Simulation summary

Ag2 Be1 S4 Si1 (space group I4̄), Coᵢ by r²SCAN, against HSE06's band edges -> donor ionisation energy (E_C − E_D) 1.41 eV, acceptor level position above E_v 2.86 eV, distance of the deepest charge transition level from the closer band edge 1.41 eV
CdZnGe2P4 (space group I-4), Ni on Ge's site by r²SCAN, against HSE06's band edges -> donor ionisation energy (E_C − E_D) 1.54 eV, acceptor level position above E_v 0.74 eV, distance of the deepest charge transition level from the closer band edge 0.74 eV
Be1 P4 Si2 Zn1 (space group I4̄), Nᵢ by r²SCAN, against HSE06's band edges -> donor ionisation energy (E_C − E_D) 1.06 eV, acceptor level position above E_v 1.17 eV, distance of the deepest charge transition level from the closer band edge 0.91 eV
Pd1 Si64 (space group P4̄3m), Cuᵢ by a hydrogen-like model (on r²SCAN's band mass) (remark: a hydrogen-like estimate) -> donor ionisation energy (E_C − E_D) 0.04 eV, distance of the deepest charge transition level from the closer band edge 0.04 eV
As3 Cd2 P1 Si2 (space group C2), Beᵢ by r²SCAN, against HSE06's band edges -> donor ionisation energy (E_C − E_D) 0.63 eV, distance of the deepest charge transition level from the closer band edge 0.63 eV
Ag2 Cd1 S2 Se2 Sn1 (space group C2), Rh(Sn) by r²SCAN+rVV10, against HSE06's band edges -> donor ionisation energy (E_C − E_D) 0.39 eV, distance of the deepest charge transition level from the closer band edge 0.39 eV, defect emission peak energy 0.46 eV, classical capture barrier height in the configuration coordinate diagram 0.32 eV
As1 Ge2 Hg2 P3 (space group C2), Brᵢ by a hydrogen-like model (on r²SCAN's band mass) (remark: a hydrogen-like estimate) -> donor ionisation energy (E_C − E_D) 0.00 eV, distance of the deepest charge transition level from the closer band edge 0.00 eV
Bi2 S3 (space group Pnma), Sᵢ by r²SCAN+rVV10, against HSE06's band edges -> donor ionisation energy (E_C − E_D) 1.16 eV, acceptor level position above E_v 1.66 eV, distance of the deepest charge transition level from the closer band edge 0.82 eV
polar orthorhombic ZrO₂, Bi(Zr) by r²SCAN, against HSE06's band edges -> donor ionisation energy (E_C − E_D) 3.54 eV, acceptor level position above E_v 1.95 eV, distance of the deepest charge transition level from the closer band edge 1.95 eV
MgHg2CdTe4 (space group I-42m), interstitial Zn by a hydrogen-like model (on r²SCAN+rVV10's band mass) (remark: a hydrogen-like estimate) -> donor ionisation energy (E_C − E_D) 0.01 eV, distance of the deepest charge transition level from the closer band edge 0.02 eV
La2 O9 W2 (space group P1̄), Naᵢ by r²SCAN, against HSE06's band edges -> donor ionisation energy (E_C − E_D) 0.80 eV, distance of the deepest charge transition level from the closer band edge 0.80 eV
B3 Si1 (space group Imma), Alᵢ by a hydrogen-like model (on r²SCAN's band mass) (remark: a hydrogen-like estimate) -> donor ionisation energy (E_C − E_D) 0.05 eV
Cu2 Ga2 S1 Te3 (space group C2), W(Cu) by r²SCAN+rVV10, against HSE06's band edges -> donor ionisation energy (E_C − E_D) 0.71 eV, acceptor level position above E_v 0.76 eV, distance of the deepest charge transition level from the closer band edge 0.71 eV
zinc-blende MgSe, Os(Mg) by r²SCAN+rVV10, against HSE06's band edges -> donor ionisation energy (E_C − E_D) 1.76 eV, acceptor level position above E_v 3.01 eV, distance of the deepest charge transition level from the closer band edge 1.76 eV
Bi1 O19 Ta7 (space group P6̄c2), Siᵢ by r²SCAN, against HSE06's band edges -> donor ionisation energy (E_C − E_D) 0.59 eV, distance of the deepest charge transition level from the closer band edge 1.13 eV
Ba1 O21 V8 (space group P1̄), Ru(V) by r²SCAN, against HSE06's band edges -> donor ionisation energy (E_C − E_D) 1.08 eV, acceptor level position above E_v 1.85 eV, distance of the deepest charge transition level from the closer band edge 1.08 eV, defect emission peak energy 0.70 eV, classical capture barrier height in the configuration coordinate diagram 0.19 eV
c-Zr₃N₄, Cuᵢ by a hydrogen-like model (on r²SCAN's band mass) (remark: a hydrogen-like estimate) -> donor ionisation energy (E_C − E_D) 0.00 eV, distance of the deepest charge transition level from the closer band edge 0.00 eV
Ge1 O5 Sn3 (space group P2₁), Coᵢ by r²SCAN, against HSE06's band edges -> donor ionisation energy (E_C − E_D) 1.23 eV, acceptor level position above E_v 1.09 eV, distance of the deepest charge transition level from the closer band edge 1.09 eV
O16 Sr2 Zr7 (space group R3̄), Sᵢ by r²SCAN, against HSE06's band edges -> donor ionisation energy (E_C − E_D) 3.29 eV, acceptor level position above E_v 3.08 eV, distance of the deepest charge transition level from the closer band edge 2.59 eV
Cd2 Se1 Te1 (space group P4̄m2), As(Te) by r²SCAN+rVV10, against HSE06's band edges -> donor ionisation energy (E_C − E_D) 1.34 eV, acceptor level position above E_v 0.18 eV, distance of the deepest charge transition level from the closer band edge 0.18 eV, defect emission peak energy 1.05 eV, classical capture barrier height in the configuration coordinate diagram 2.33 eV
gamma-B, Li(B) by r²SCAN, against HSE06's band edges -> donor ionisation energy (E_C − E_D) 0.49 eV, acceptor level position above E_v 1.98 eV, distance of the deepest charge transition level from the closer band edge 0.51 eV
Al4 Ba1 O7 (space group Pnma), Agᵢ by r²SCAN, against HSE06's band edges -> donor ionisation energy (E_C − E_D) 1.08 eV, distance of the deepest charge transition level from the closer band edge 1.29 eV, acceptor level position above E_v 4.95 eV
La3 O6 Y1 (space group R3̄), Agᵢ by r²SCAN, against HSE06's band edges -> donor ionisation energy (E_C − E_D) 1.22 eV, acceptor level position above E_v 4.17 eV, distance of the deepest charge transition level from the closer band edge 1.22 eV
S3 Sr2 Zn1 (space group Pnma), P(S) by r²SCAN, against HSE06's band edges -> donor ionisation energy (E_C − E_D) 2.59 eV, distance of the deepest charge transition level from the closer band edge 1.39 eV, dopant acceptor ionization energy E_A − E_V 1.39 eV
zinc-blende GaAs (space group F4̄3m), Cr(Ga) by r²SCAN, against HSE06's band edges -> donor ionisation energy (E_C − E_D) 1.16 eV, acceptor level position above E_v 0.83 eV, distance of the deepest charge transition level from the closer band edge 0.52 eV
wurtzite GaN (space group P63mc), Co on Ga's site by r²SCAN, against HSE06's band edges -> donor ionisation energy (E_C − E_D) 2.50 eV, acceptor level position above E_v 1.85 eV, distance of the deepest charge transition level from the closer band edge 1.35 eV
diamond-cubic Ge, Alᵢ by a hydrogen-like model (on r²SCAN's band mass) (remark: a hydrogen-like estimate) -> donor ionisation energy (E_C − E_D) 0.01 eV, distance of the deepest charge transition level from the closer band edge 0.01 eV
O5 V2 (space group C2/m), Hf(V) by r²SCAN+rVV10, against HSE06's band edges -> donor ionisation energy (E_C − E_D) 1.70 eV, acceptor level position above E_v 1.54 eV, distance of the deepest charge transition level from the closer band edge 1.54 eV, defect emission peak energy 0.66 eV, classical capture barrier height in the configuration coordinate diagram 0.12 eV
Mg1 Mo2 O7 (space group P2₁/c), Mo(Mg) by r²SCAN, against HSE06's band edges -> donor ionisation energy (E_C − E_D) 0.92 eV, acceptor level position above E_v 4.77 eV, distance of the deepest charge transition level from the closer band edge 2.40 eV
β-Si₃N₄, Ta(Si) by r²SCAN, against HSE06's band edges -> donor ionisation energy (E_C − E_D) 2.59 eV, acceptor level position above E_v 4.37 eV, distance of the deepest charge transition level from the closer band edge 2.59 eV
Ag2Ga2Se3S (space group C2), interstitial H by r²SCAN, against HSE06's band edges -> donor ionisation energy (E_C − E_D) 0.21 eV, distance of the deepest charge transition level from the closer band edge 0.21 eV, acceptor level position above E_v 1.44 eV, E_f(H_i⁺, E_F = E_VBM) 0.53 eV
Y3IrO6 (space group R-3), Co on Ir's site by r²SCAN, against HSE06's band edges -> donor ionisation energy (E_C − E_D) 3.26 eV, acceptor level position above E_v 0.92 eV, distance of the deepest charge transition level from the closer band edge 1.37 eV